- Cu2HgSiSTe3 [No. 8], As at the Te position (site 1 of 2), 1 in every 12 substituted: SOGGA (remark: doubtful: it includes the strain energy of another functional's geometry) energy of substitution 0.47 eV
- Sn2PtS6 [C2/m]: rev-vdW-DF2 CBM effective mass 0.44 m₀
- CrRh4Ga3 [No. 166]: r²SCAN lattice parameter a 4.262 Å, unit-cell edge length c 20.76 Å
- monoclinic hafnium dioxide(100) surface, 10.0 Å thin film: HSE06 theoretical E_g 5.25 eV [measured: bulk HfO2 (monoclinic, P21/c): band gap = 5.8 eV]
- ordered In0.8Ga0.2P(100) surface [No. 82], 13.7 Å thin film: PBEsol ionization potential (IP) 4.67 eV
- LaNiGeN [No. 129]: PBEsol heat of formation -0.95 eV atom⁻¹
- MgTi5Ni6 [No. 12]: optB86b-vdW electronic DOS in a window of about ±0.4 eV centered on the Fermi energy 1.071 states/eV per atom
- CrNi3 [P63/mmc], neutral Ni vacancy, 24-atom cell, Ni-rich: r²SCAN E_f 1.51 eV
- MnZrS3(001) surface [No. 11], 14.4 Å thin film: PBEsol net spin moment 0.97 μ_B/atom
- NbVI6 [P-31m]: r2SCAN+D3(BJ) maximum local spin moment 2.571 μ_B
- La5Si3O [No. 193], N at the O position, 1 in every 4 substituted: BLYP (remark: doubtful: it includes the strain energy of another functional's geometry) energy of substitution 2.81 eV
- TiPtO4 [No. 109], F at the O position (next to 2 Pt and 1 Ti), 1 in every 24 substituted: SevenNet-0 (machine-learned potential) energy of substitution -0.94 eV